Simulation summary

kesterite Ag2ZnGeS4 (I-4)
functional: strained cells' levels (r²SCAN, without spin-orbit coupling)
conduction-band deformation potential: 5.8 eV

greenockite (cadmium sulfide), temperature: 600, bands: hse06, carriers: electrons, doping: 19
functional: strained cells' levels (r²SCAN, without spin-orbit coupling)
conduction-band deformation potential: 4.2 eV

As2OS2 (P-1)
functional: strained cells' levels (r²SCAN, without spin-orbit coupling)
conduction-band deformation potential: 2.1 eV

ordered Mg$_{0.5}$Cd$_{0.5}$Se$_{0.5}$S$_{0.5}$ (Pna2$_1$, orthorhombic), temperature: 600, bands: hse06, carriers: electrons, doping: 19
functional: strained cells' levels (r²SCAN, without spin-orbit coupling)
conduction-band deformation potential: 3.4 eV

Sc4C3 (I-43d)
functional: strained cells' levels (r²SCAN, without spin-orbit coupling)
conduction-band deformation potential: 3.7 eV

ordered CdSnAs$_{0.5}$P$_{1.5}$ (C2, monoclinic)
functional: strained cells' levels (r²SCAN, without spin-orbit coupling)
conduction-band deformation potential: 5.9 eV

ordered Mg$_{0.8}$Cd$_{0.2}$Se (P3m1, trigonal)
functional: strained cells' levels (r²SCAN, without spin-orbit coupling)
conduction-band deformation potential: 3.0 eV

ordered In$_{0.5}$Al$_{0.5}$Sb (P$\bar{4}$m2, tetragonal)
functional: strained cells' levels (r²SCAN, without spin-orbit coupling)
conduction-band deformation potential: 7.0 eV

Ag1 In1 S4 Zn2 (I$\bar{4}$, tetragonal), temperature: 600, bands: hse06, carriers: electrons, doping: 19
functional: strained cells' levels (r²SCAN, without spin-orbit coupling)
conduction-band deformation potential: 5.0 eV

Au1 S2 Sc1 (R$\bar{3}$m, rhombohedral)
functional: strained cells' levels (r²SCAN, without spin-orbit coupling)
conduction-band deformation potential: 2.4 eV

Cu2GaBSe4 (I-4)
functional: strained cells' levels (r²SCAN, without spin-orbit coupling)
conduction-band deformation potential: 7.8 eV

Pb$_3$(AsO$_4$)$_2$ (lead(II) arsenate) (C2/c, monoclinic)
functional: strained cells' levels (r²SCAN, without spin-orbit coupling)
conduction-band deformation potential: 1.6 eV

HgZnTe2 (I-42d)
functional: strained cells' levels (r²SCAN, without spin-orbit coupling)
conduction-band deformation potential: 6.5 eV

CuPt-ordered GaAs$_{0.5}$P$_{0.5}$ (R3m, rhombohedral)
functional: strained cells' levels (r²SCAN, without spin-orbit coupling)
conduction-band deformation potential: 6.5 eV

ordered CuGa$_{0.5}$Al$_{0.5}$TeS (C2, monoclinic)
functional: strained cells' levels (r²SCAN, without spin-orbit coupling)
conduction-band deformation potential: 4.2 eV

O4 Pb1 Zr1 (P2/c, monoclinic), temperature: 900, bands: hse06, carriers: electrons, doping: 19
functional: strained cells' levels (r²SCAN, without spin-orbit coupling)
conduction-band deformation potential: 5.0 eV

Cs1 In5 S8 (C2/m, monoclinic)
functional: strained cells' levels (r²SCAN, without spin-orbit coupling)
conduction-band deformation potential: 3.4 eV

ordered Mg$_{0.2}$Zn$_{0.8}$Te (P3m1, trigonal)
functional: strained cells' levels (r²SCAN, without spin-orbit coupling)
conduction-band deformation potential: 5.6 eV

Cu2 Mg1 Sn1 Te4 (I$\bar{4}$2m, tetragonal)
functional: strained cells' levels (r²SCAN, without spin-orbit coupling)
conduction-band deformation potential: 3.4 eV

La1 N3 V1 (P1, triclinic)
functional: strained cells' levels (r²SCAN, without spin-orbit coupling)
conduction-band deformation potential: 0.9 eV

zinc-blende aluminum arsenide (F$\bar{4}$3m, cubic)
functional: strained cells' levels (r²SCAN, without spin-orbit coupling)
conduction-band deformation potential: 2.4 eV

Mg8 N6 Zn1 (P6$_3$/mcm, hexagonal)
functional: strained cells' levels (r²SCAN, without spin-orbit coupling)
conduction-band deformation potential: 2.7 eV

As4 Be2 Ge1 Pb1 (I$\bar{4}$, tetragonal)
functional: strained cells' levels (r²SCAN, without spin-orbit coupling)
conduction-band deformation potential: 0.7 eV

Bi2 S2 Se1 (R$\bar{3}$m, rhombohedral)
functional: strained cells' levels (r²SCAN, without spin-orbit coupling)
conduction-band deformation potential: 4.2 eV